{"compound": "InGaZnO4 (amorphous, quench rate = 270 K/ps)", "system": "Ga atom (neighbours O at 1.82, 1.82, 1.84 and 1.91 Å; nearest metal Zn at 2.99 Å; 4.48 Å from the defect) at an O vacancy (charge +1; the missing O was bonded to 1 In and 3 Zn; nearest metals In at 1.8 Å, Zn at 2.2 Å, Zn at 2.4 Å, Zn at 2.5 Å and Ga at 3.5 Å)", "method": "HSE06 on r²SCAN geometries", "remark": "a learned potential made the glass; it may ionize in a larger cell; this form is never the stable one in HSE06", "s-orbital spin population in the atom's PAW sphere [electrons]": 0.006, "p-orbital spin population in the atom's PAW sphere [electrons]": 0.006, "d spin density integrated over the atom's PAW sphere [electrons]": 0.001}